Computed values

Q: What does r²SCAN give for ordered Cs₀.₇₅Rb₀.₂₅Br in Cmmm, orthorhombic?
A: The static dielectric constant κ is 5.2.

Task: estimate the r2SCAN+D3(BJ)-ATM result for RbTlSe in R3m, rhombohedral.
Answer: static dielectric constant κ 9.3